Simulation summary

Q: What does LDA give for a (10-10) film of GaN (about 8 Å thick, with Al for the outermost Ga)?
A: The conduction band minimum below the vacuum level is 3.88 eV.

Q: What does HSE06@PBE give for a (11-20) slab of trigonal GaAl2P3 (P3m1) (film thickness 7.8 Å)?
A: The conduction band minimum below the vacuum level is 4.01 eV.